{"formula": "tetragonal LaW2SiGeC", "sg": "P4mm", "xc": "vdW-DF2", "volume [Å³/atom]": 18}
{"formula": "hexagonal SrHOF", "sg": "P63mc", "case": "shear strain of +4.5% between the [1-100] and [11-20] directions", "xc": "WC", "calculated band gap [eV]": 4.6}